Calculated properties

With r²SCAN, we obtain for Fe₅Ni₃ (P4/mmm) an average surface energy of the equilibrium crystal shape of 2.45 J m-2, a dominant facet family's share of the equilibrium crystal shape (ECS) area of 42 %, a Wulff shape flatness of 1, a particle elongation (Gibbs–Wulff construction) of 1, a sphericity of the Wulff shape of 0.95 and a formation energy ΔEf for a 5 nm crystallite of 0.155 eV per atom. Calculations on ordered Mg₀.₅Hg₀.₅Te (P-4m2) with r²SCAN+rVV10 yield an average surface energy of the equilibrium crystal shape of 0.32 J m-2, a dominant facet family's share of the equilibrium crystal shape (ECS) area of 31 %, a Wulff shape flatness of 1.443, a particle elongation (Gibbs–Wulff construction) of 1, a sphericity of the Wulff shape of 0.89 and a formation energy ΔEf for a 5 nm crystallite of -0.488 eV per atom. Calculations on CuO₄Ru (Cmmm) with r²SCAN (remark: with most of the surface rearranged) yield an average surface energy of the equilibrium crystal shape of 0.685 J m-2, a dominant facet family's share of the equilibrium crystal shape (ECS) area of 67 %, a Wulff shape flatness of 1.24, a particle elongation (Gibbs–Wulff construction) of 1.09, a sphericity of the Wulff shape of 0.89 and a formation energy ΔEf for a 5 nm crystallite of -0.800 eV per atom. With r²SCAN+rVV10, we obtain for Rb3OCl (Pnma) an average surface energy of the equilibrium crystal shape of 0.29 J m-2, a dominant facet family's share of the equilibrium crystal shape (ECS) area of 40 %, a Wulff shape flatness of 1.018, a particle elongation (Gibbs–Wulff construction) of 1.01, a sphericity of the Wulff shape of 0.93 and a formation energy ΔEf for a 5 nm crystallite of -1.494 eV per atom.